orthorhombic La4NiIr3 (space group Pmm2, #25) | r2SCAN meta-GGA | states at the Fermi level 0.44 per eV per atom
cubic TiCo4Sn (space group F-43m, #216) | r2SCAN meta-GGA | calculated band gap with spin-orbit coupling 0.00 eV
orthorhombic ScHfGaGe3 (space group Amm2, #38) | r2SCAN meta-GGA | interband ε2 (0.5 eV) 52 | interband ε2 (0.75 eV) 48 | interband ε2 (1 eV) 35 | interband ε2 (1.25 eV) 25 | interband ε2 (1.5 eV) 22 | interband ε2 (2 eV) 23
tetragonal Ta4Co5Sb5 (space group I-4, #82) | r2SCAN shifted to the HSE06 gap | calculated onset above band gap 0.42 eV | onset of direct absorption at 10 per μm 2.23 eV | direct absorption at 589 nm 4.8 per μm | efficiency of an ideal solar cell 0.5 μm thick by direct absorption 17.8 %
orthorhombic EuNiB3O7 (space group Cmme, #67) | r2SCAN+U | states at the Fermi level 0.22 per eV per atom
triclinic Sr3Ca3Ru4O14 (space group P1, #1) | HSE06 hybrid DFT | calculated least direct gap 0.99 eV
monoclinic LiBH2 (space group Cm, #8) | r2SCAN shifted to the HSE06 gap | refractive index at long wavelengths 1.88 | electronic permittivity 3.54 | refractive index at 589 nm 1.92 | birefringence at long wavelengths 0.030 | birefringence at 589 nm 0.035 | Abbe number 31
orthorhombic Sr3Ge2Si2 (space group Immm, #71) | r2SCAN meta-GGA | unscreened plasma energy of free electrons 3.31 eV | least unscreened plasma energy over polarisations 2.30 eV | lowest plasmon 1.63 eV | width of clear window above plasmon 0.00 eV | sunlight absorbed by an opaque piece 57 % | daylight through a 10 nm film 53 %
tetragonal ScIrGa5 (space group P4/mmm, #123) | r2SCAN meta-GGA | mean Bader charge (Sc) 1.45 e | mean Bader charge (Ir) -1.47 e | mean Bader charge (Ga) 0.00 e
cubic Ba2Ca6Pt (space group Fm-3m, #225) | r2SCAN meta-GGA | volume 43.7 Å³ per atom
tetragonal Y3MgAg4 (space group P4/mmm, #123) | r2SCAN meta-GGA | field gradient Vzz (Mg) 0.28 ×10²¹ V/m² | field gradient's asymmetry (Mg) 0.00 | quadrupole coupling size (Mg) 1.35 MHz | highest NQR line (Mg) 0.405 MHz | field gradient Vzz (Ag) 1.69 ×10²¹ V/m² | field gradient's asymmetry (Ag) 0.55
trigonal Sc2HfRu3 (space group P-3m1, #164) | r2SCAN meta-GGA | states at Fermi level with spin-orbit coupling 0.56 per eV per atom | cohesive energy with spin-orbit coupling 6.09 eV/atom
Sr2NiPt3Al4 (space group P-4m2) | r2SCAN meta-GGA | plasma frequency 4.59 eV | rms Fermi velocity 5.68 ×10⁵ m/s | resistivity times mean free path 13.8 ×10⁻¹⁶ Ω m² | lowest plasma frequency 3.52 eV | highest plasma frequency 5.04 eV | resistivity times mean free path along best axis 10.9 ×10⁻¹⁶ Ω m²
pyrochlore neodymium ruthenate | r2SCAN meta-GGA | shear modulus 86.0 GPa | Young's modulus 226 GPa | Poisson ratio 0.31 | density 7.16 g/cm³ | hydrostatic bulk modulus 201 GPa | universal anisotropy index 0.02
tetragonal Zr2Ru3Al (space group P4/mmm, #123) | r2SCAN meta-GGA | calculated band gap 0.00 eV
LiTlMnCl4 (space group P21/m) | r2SCAN+U+rVV10 | electron density of states mass 2.4 m_e | effective density of conduction states at 300 K 9.3e+19 per cm³ | distance to the next conduction band of its spin 0.04 eV | hole mass 3.0 m_e | hole density of states mass 4.7 m_e | effective density of valence states at 300 K 2.5e+20 per cm³